Within r²SCAN+rVV10, orthorhombic CsSmCdTe3 [Cmcm, orthorhombic] is found to have a square root of the per-axis mean-square displacement (MSD) of Cs at 298 K of 0.163 Å, a square root of the per-axis mean-square displacement (MSD) of Sm at 298 K of 0.118 Å, a square root of the per-axis mean-square displacement (MSD) of Cd at 298 K of 0.135 Å and a square root of the per-axis mean-square displacement (MSD) of Te at 298 K of 0.120 Å.
Within r²SCAN+U, MgFeV(P2O7)2 [P1] (at 600 K) is found to have a lattice heat conductivity of 1.8 W m-1 K-1, a phonon thermal conductivity of the isotopically pure crystal of 1.8 W m-1 K-1, a lattice thermal conductivity at a grain size of 100 nm of 1.6 W m-1 K-1, a lattice contribution to the thermal diffusivity of 0.63 mm²/s, an isochoric heat capacity Cv of 2.86 MJ/(m³ K) and a heat-capacity-weighted anharmonic linewidth (% of frequency) of 4.6.
MnPt [P4/mmm] (at 300 K) was studied in r2SCAN (remark: metallic, and in good metals electrons carry most of the heat; the lattice part leaves out scattering by electrons, so may be too high), where its carrier thermal conductivity LσT at 300 K calculated with PBEsol equals 67 W m-1 K-1, its lattice thermal conductivity (κl) along [100] equals 11 W m-1 K-1, its b-direction phonon thermal conductivity kph equals 11 W m-1 K-1 and its κph ∥ c equals 11 W m-1 K-1.
Within r2SCAN, monoclinic SrSn(PO4)2 [C2/c, monoclinic] (at 300 K) is found to have a lattice thermal conductivity (κl) along [100] of 2.1 W m-1 K-1, a b-direction phonon thermal conductivity kph of 3.9 W m-1 K-1 and a κph ∥ c of 2.6 W m-1 K-1.
Within HSE06 + spin-orbit coupling, p-type carriers in monoclinic ReO2F3 [P2_1/c, monoclinic] (remark: The holes are so heavy that they may hop rather than move in bands, which the calculation assumes) is found to have a Seebeck coefficient (1e+18 cm⁻³ doping, 900 K) of 885 μV K⁻¹, a Seebeck coefficient (1e+19 cm⁻³ doping, 900 K) of 687 μV K⁻¹, a Seebeck coefficient (1e+20 cm⁻³ doping, 900 K) of 488 μV K⁻¹ and a Seebeck coefficient (1e+21 cm⁻³ doping, 900 K) of 288 μV K⁻¹.
Ag2MgSnSe4 [I-4] was studied in r²SCAN+rVV10, where its volume per atom equals 27 Å^3/atom.
Within r²SCAN+U, NiGaAlO4 [Imma] (at 300 K) is found to have a lattice heat conductivity of 39 W m-1 K-1, a phonon thermal conductivity of the isotopically pure crystal of 40 W m-1 K-1, a lattice thermal conductivity at a grain size of 100 nm of 16 W m-1 K-1, a lattice contribution to the thermal diffusivity of 13 mm²/s, an isochoric heat capacity Cv of 3.04 MJ/(m³ K) and a heat-capacity-weighted anharmonic linewidth (% of frequency) of 0.73.
Within HSE06 + spin-orbit coupling, negative charge carriers (e⁻) in hexagonal La3AgGeS7 [P6_3, hexagonal] is found to have a Seebeck coefficient (1e+18 cm⁻³ doping, 900 K) of -651 μV K⁻¹, a Seebeck coefficient (1e+19 cm⁻³ doping, 900 K) of -453 μV K⁻¹, a Seebeck coefficient (1e+20 cm⁻³ doping, 900 K) of -255 μV K⁻¹ and a Seebeck coefficient (1e+21 cm⁻³ doping, 900 K) of -77 μV K⁻¹.